{"formula": "CaIr₂O₉Sr₃", "sg": "P2₁/c", "case": "calculated at 300 K", "xc": "r2SCAN", "phonon thermal conductivity [W/m·K]": 2.8, "lattice thermal conductivity without isotope scattering [W/m·K]": 2.8, "lattice thermal conductivity κL for 100 nm grains [W/m·K]": 2.0, "lattice thermal diffusivity [mm²/s]": 1.1, "constant-volume heat capacity [MJ/(m³ K)]": 2.55, "heat-capacity-weighted relative anharmonic linewidth (% of phonon frequency)": 2.5}
{"formula": "CrO₆ScSr₃", "sg": "R-3c", "case": "calculated at 600 K", "xc": "r²SCAN+U", "κph ∥ a [W/m·K]": 2.8, "κph ∥ b [W/m·K]": 2.8, "κL along c [W/m·K]": 6.8}
{"formula": "MnNaO₆Si₂ pyroxene", "case": "calculated at 600 K", "xc": "r²SCAN+U", "phonon thermal conductivity [W/m·K]": 4.1, "lattice thermal conductivity without isotope scattering [W/m·K]": 4.1, "lattice thermal conductivity κL for 100 nm grains [W/m·K]": 3.5, "lattice thermal diffusivity [mm²/s]": 1.2, "constant-volume heat capacity [MJ/(m³ K)]": 3.42, "heat-capacity-weighted relative anharmonic linewidth (% of phonon frequency)": 3.4}
{"formula": "Ca₂NPZn", "sg": "P2₁/m", "case": "calculated at 300 K", "xc": "r2SCAN", "κph ∥ a [W/m·K]": 5.1, "κph ∥ b [W/m·K]": 6.6, "κL along c [W/m·K]": 3.6}
{"formula": "MgO₅Se₂", "sg": "Pbcn", "case": "calculated at 600 K", "xc": "r2SCAN", "phonon thermal conductivity [W/m·K]": 1.7, "lattice thermal conductivity without isotope scattering [W/m·K]": 1.7, "lattice thermal conductivity κL for 100 nm grains [W/m·K]": 1.5, "lattice thermal diffusivity [mm²/s]": 0.60, "constant-volume heat capacity [MJ/(m³ K)]": 2.84, "heat-capacity-weighted relative anharmonic linewidth (% of phonon frequency)": 5.1}
{"formula": "MnPtGeO6", "sg": "P-31c", "case": "at 300 K", "xc": "r²SCAN+U", "phonon thermal conductivity [W/m·K]": 15, "lattice thermal conductivity without isotope scattering [W/m·K]": 15, "lattice thermal conductivity κL for 100 nm grains [W/m·K]": 9.2, "lattice thermal diffusivity [mm²/s]": 4.8, "constant-volume heat capacity [MJ/(m³ K)]": 3.05, "heat-capacity-weighted relative anharmonic linewidth (% of phonon frequency)": 1.0}
{"formula": "CuMg14AlO16", "sg": "Pmmm", "case": "at 600 K", "xc": "r2SCAN", "κph ∥ a [W/m·K]": 7.6, "κph ∥ b [W/m·K]": 4.9, "κL along c [W/m·K]": 5.3}
{"formula": "AsMg₂P₃Si₂", "sg": "C2", "case": "calculated at 300 K", "xc": "r2SCAN", "phonon thermal conductivity [W/m·K]": 20, "lattice thermal conductivity without isotope scattering [W/m·K]": 20, "lattice thermal conductivity κL for 100 nm grains [W/m·K]": 8.3, "lattice thermal diffusivity [mm²/s]": 12, "constant-volume heat capacity [MJ/(m³ K)]": 1.63, "heat-capacity-weighted relative anharmonic linewidth (% of phonon frequency)": 0.62}
{"formula": "O₁₂Se₂TlV₃", "sg": "P6₃", "case": "calculated at 600 K", "xc": "r²SCAN+rVV10", "κph ∥ a [W/m·K]": 1.1, "κph ∥ b [W/m·K]": 1.1, "κL along c [W/m·K]": 0.51}
{"formula": "P₂Sr₃", "sg": "I-42d", "case": "calculated at 600 K", "xc": "r²SCAN+rVV10", "phonon thermal conductivity [W/m·K]": 0.81, "lattice thermal conductivity without isotope scattering [W/m·K]": 0.81, "lattice thermal conductivity κL for 100 nm grains [W/m·K]": 0.71, "lattice thermal diffusivity [mm²/s]": 0.60, "constant-volume heat capacity [MJ/(m³ K)]": 1.36, "heat-capacity-weighted relative anharmonic linewidth (% of phonon frequency)": 5.9}
{"formula": "BaMo₂O₁₂P₂", "sg": "P2₁/c", "case": "calculated at 300 K", "xc": "r2SCAN", "phonon thermal conductivity [W/m·K]": 2.2, "lattice thermal conductivity without isotope scattering [W/m·K]": 2.3, "lattice thermal conductivity κL for 100 nm grains [W/m·K]": 1.8, "lattice thermal diffusivity [mm²/s]": 1.1, "constant-volume heat capacity [MJ/(m³ K)]": 2.07, "heat-capacity-weighted relative anharmonic linewidth (% of phonon frequency)": 1.9}
{"formula": "CrO₄ScZn", "sg": "Imma", "case": "calculated at 600 K", "xc": "r²SCAN+U", "phonon thermal conductivity [W/m·K]": 11, "lattice thermal conductivity without isotope scattering [W/m·K]": 11, "lattice thermal conductivity κL for 100 nm grains [W/m·K]": 6.2, "lattice thermal diffusivity [mm²/s]": 3.0, "constant-volume heat capacity [MJ/(m³ K)]": 3.46, "heat-capacity-weighted relative anharmonic linewidth (% of phonon frequency)": 2.4}
{"formula": "CuO₆PdTe", "sg": "C2/c", "case": "calculated at 300 K", "xc": "r2SCAN", "phonon thermal conductivity [W/m·K]": 11, "lattice thermal conductivity without isotope scattering [W/m·K]": 11, "lattice thermal conductivity κL for 100 nm grains [W/m·K]": 7.0, "lattice thermal diffusivity [mm²/s]": 4.1, "constant-volume heat capacity [MJ/(m³ K)]": 2.72, "heat-capacity-weighted relative anharmonic linewidth (% of phonon frequency)": 0.93}
{"formula": "CuHgInTe₃", "sg": "Cm", "case": "calculated at 300 K", "xc": "r²SCAN+rVV10", "κph ∥ a [W/m·K]": 1.6, "κph ∥ b [W/m·K]": 2.1, "κL along c [W/m·K]": 1.6}
{"formula": "Sr3Ga2N4", "sg": "C2/c", "case": "at 600 K", "xc": "r2SCAN", "phonon thermal conductivity [W/m·K]": 2.2, "lattice thermal conductivity without isotope scattering [W/m·K]": 2.2, "lattice thermal conductivity κL for 100 nm grains [W/m·K]": 1.8, "lattice thermal diffusivity [mm²/s]": 0.87, "constant-volume heat capacity [MJ/(m³ K)]": 2.52, "heat-capacity-weighted relative anharmonic linewidth (% of phonon frequency)": 4.6}
{"formula": "half-Heusler LiSbZn", "case": "calculated at 300 K", "xc": "r2SCAN", "phonon thermal conductivity [W/m·K]": 5.7, "lattice thermal conductivity without isotope scattering [W/m·K]": 5.8, "lattice thermal conductivity κL for 100 nm grains [W/m·K]": 4.1, "lattice thermal diffusivity [mm²/s]": 3.2, "constant-volume heat capacity [MJ/(m³ K)]": 1.81, "heat-capacity-weighted relative anharmonic linewidth (% of phonon frequency)": 1.8}
{"formula": "CsNdTe₂", "sg": "R-3m", "case": "calculated at 300 K", "xc": "r²SCAN+rVV10", "phonon thermal conductivity [W/m·K]": 2.0, "lattice thermal conductivity without isotope scattering [W/m·K]": 2.0, "lattice thermal conductivity κL for 100 nm grains [W/m·K]": 1.6, "lattice thermal diffusivity [mm²/s]": 2.0, "constant-volume heat capacity [MJ/(m³ K)]": 0.99, "heat-capacity-weighted relative anharmonic linewidth (% of phonon frequency)": 1.7}
{"formula": "Ca₄OPSb", "sg": "I4mm", "case": "calculated at 300 K", "xc": "r2SCAN", "κph ∥ a [W/m·K]": 3.0, "κph ∥ b [W/m·K]": 3.0, "κL along c [W/m·K]": 2.3}
{"formula": "NaGaGe2O6", "sg": "C2/c", "case": "at 300 K", "xc": "r2SCAN", "κph ∥ a [W/m·K]": 3.0, "κph ∥ b [W/m·K]": 3.4, "κL along c [W/m·K]": 4.5}
{"formula": "Bi₂NiO₆Zr", "sg": "P2₁/c", "case": "calculated at 300 K", "xc": "r²SCAN+U", "κph ∥ a [W/m·K]": 1.6, "κph ∥ b [W/m·K]": 1.6, "κL along c [W/m·K]": 1.6}
{"formula": "Mg3MoN4", "sg": "C2/m", "case": "at 600 K", "xc": "r2SCAN", "phonon thermal conductivity [W/m·K]": 8.1, "lattice thermal conductivity without isotope scattering [W/m·K]": 8.2, "lattice thermal conductivity κL for 100 nm grains [W/m·K]": 5.5, "lattice thermal diffusivity [mm²/s]": 2.6, "constant-volume heat capacity [MJ/(m³ K)]": 3.08, "heat-capacity-weighted relative anharmonic linewidth (% of phonon frequency)": 2.7}
{"formula": "Nb2FeNiSn2", "sg": "I-42d", "case": "at 600 K", "xc": "r2SCAN", "κph ∥ a [W/m·K]": 8.4, "κph ∥ b [W/m·K]": 8.4, "κL along c [W/m·K]": 8.2}
{"formula": "Pt3Ge2", "sg": "Pnma", "case": "at 300 K", "xc": "r2SCAN", "remark": "metallic, and in good metals electrons carry most of the heat; the lattice part leaves out scattering by electrons, so may be too high", "phonon thermal conductivity [W/m·K]": 1.3, "lattice thermal conductivity without isotope scattering [W/m·K]": 1.3, "lattice thermal conductivity κL for 100 nm grains [W/m·K]": 1.1, "lattice thermal diffusivity [mm²/s]": 0.51, "constant-volume heat capacity [MJ/(m³ K)]": 2.48, "heat-capacity-weighted relative anharmonic linewidth (% of phonon frequency)": 4.8}
{"formula": "InSiTe", "sg": "R-3m", "case": "at 300 K", "xc": "r²SCAN+rVV10", "phonon thermal conductivity [W/m·K]": 15, "lattice thermal conductivity without isotope scattering [W/m·K]": 16, "lattice thermal conductivity κL for 100 nm grains [W/m·K]": 7.7, "lattice thermal diffusivity [mm²/s]": 12, "constant-volume heat capacity [MJ/(m³ K)]": 1.29, "heat-capacity-weighted relative anharmonic linewidth (% of phonon frequency)": 0.46}